DFT results

La₄TiPS₂ (P2/m); DFT (PBEsol); volume: 26.3 Å³/atom